{"compound": "BiGeTe3", "space_group": "P-31m, trigonal", "method": "r²SCAN+rVV10", "bulk modulus B_0 [GPa]": 24}
{"compound": "KNa2NiO2", "space_group": "I4/mmm", "method": "r²SCAN", "largest sphere-integrated spin magnetic moment [Bohr magnetons]": 0.80}
{"compound": "tetragonal silver thiogallate", "method": "r²SCAN shifted to the HSE06 gap", "zero-frequency electronic refractive index": 2.43, "high-frequency dielectric constant ε_∞": 5.90, "real part of the complex refractive index at 589 nm": 2.60, "Δn(λ → ∞)": 0.054, "Δn at 589 nm": 0.031, "photon energy at which the direct absorption coefficient reaches 1 μm⁻¹ [eV]": 2.39, "measured": "refractive index 2.32 (chalcopyrite), electronic permittivity 5.7 (chalcopyrite), size of the birefringence 0.054 (at 10600 nm)"}
{"compound": "intermetallic HfZr2Ni", "space_group": "Cmcm, orthorhombic", "method": "r²SCAN", "plasma energy ħω_p [eV]": 2.65, "root-mean-square Fermi velocity [×10⁵ m/s]": 2.15, "ρλ [×10⁻¹⁶ Ω m²]": 16.7, "smallest principal plasma frequency [eV]": 2.26, "Drude plasma energy (maximum over directions) [eV]": 2.99, "ρλ product along the best axis [×10⁻¹⁶ Ω m²]": 13.6}
{"compound": "Zn2CuSeO6", "space_group": "C2/c, monoclinic", "method": "r²SCAN+U", "O 2p PDOS per atom integrated over occupied states": 5.0, "occupied O 2p band centre relative to the VBM [eV]": -3.31}
{"compound": "Be2BaSi2O7", "space_group": "Pnma, orthorhombic", "method": "r²SCAN", "n-type DOS effective mass [mₑ]": 0.45, "N_C (300 K) [cm⁻³]": 7.6e+18, "energy of the next conduction band above the lowest one [eV]": 0.45, "m_h [mₑ]": 8.0, "density-of-states mass m_d* for holes [mₑ]": 11, "300 K effective density of valence-band states N_V [cm⁻³]": 8.8e+20}
{"compound": "YLaO2Se", "space_group": "P21/m, monoclinic", "method": "r²SCAN shifted to the HSE06 gap", "zero-frequency electronic refractive index": 2.21, "high-frequency dielectric constant ε_∞": 4.87, "real part of the complex refractive index at 589 nm": 2.29, "Δn(λ → ∞)": 0.094, "Δn at 589 nm": 0.116, "V_d": 19}
{"compound": "Cs2MgSnS4", "space_group": "I-4", "method": "r²SCAN+rVV10", "occupied S 3p band centre relative to the VBM [eV]": -1.13}
{"compound": "intermetallic Y2CuGa2", "space_group": "C2/m, monoclinic", "method": "r²SCAN", "stiffness coefficient c11 [GPa]": 139, "stiffness coefficient c12 [GPa]": 48.4, "stiffness coefficient c13 [GPa]": 42.4, "stiffness coefficient c22 [GPa]": 157, "stiffness coefficient c23 [GPa]": 51.6, "stiffness coefficient c33 [GPa]": 138}
{"compound": "YRuAl3", "space_group": "Pm-3m", "method": "r²SCAN", "average Bader charge of Y [e]": 1.49, "average Bader charge of Ru [e]": -3.72, "average Bader charge of Al [e]": 0.74}
{"compound": "iron niobium telluride (FeNbTe2)", "space_group": "Pmna, orthorhombic", "method": "r²SCAN+rVV10", "Fe-3d N(E_F) per eV per Fe atom": 0.44, "Nb-4d N(E_F) per eV per Nb atom": 0.69, "Te-5s N(E_F) per eV per Te atom": 0.006, "Te-5p N(E_F) per eV per Te atom": 0.13}
{"compound": "intermetallic Co2Ni5Ir", "space_group": "Immm, orthorhombic", "method": "r²SCAN", "size of the spin moment per cobalt atom with spin-orbit interaction included [Bohr magnetons]": 2.03, "size of the spin moment per nickel atom with spin-orbit interaction included [Bohr magnetons]": 0.84, "size of the spin moment per iridium atom with spin-orbit interaction included [Bohr magnetons]": 0.57, "total m_s (with SOC) [μB per formula unit]": 8.23}